compound, case, theory, remark, log₁₀ of the uptake-rate ratio of oxidized Cu to SiO2 at 250 °C, log₁₀ of the uptake-rate ratio of oxidized Cu to SiO2 at 400 °C, log₁₀ of the uptake-rate ratio of oxidized Cu to SiO2 at 550 °C
Cu2O(100) representing native copper oxide (bridging OH density 5.6 nm⁻²) versus a-SiO2 (OH density 4.1 nm⁻²), "initial uptake of WF6 with no inhibitor, precursor partial pressure 10 Pa", transition-state theory on HSE06-D3(BJ)//r2SCAN+rVV10 (no better than guessing on published processes), "r2SCAN+rVV10 missed its lab check on sticking probabilities; first steps on ideal surfaces, not a film's selectivity; one patch of a glass that a learned potential made; the slab has a lower form; this approach missed its lab check on selectivity", 1.3, 1.2, 1.2